compound  case  functional  remark  ¹¹⁵In NQCC (C_Q) [MHz]
InGaZnO<sub>4</sub> with an amorphous structure  In atom (bonded to 6 O; 3.44 Å from the defect) at interstitial H (charge +1; as a hydroxyl; nearest metals In at 2.5 Å, Ga at 2.6 Å, Ga at 2.7 Å, Zn at 2.7 Å and In at 3.0 Å)  LAK on r2SCAN geometries  such values missed their lab check, which had only other elements; a learned potential made the glass  163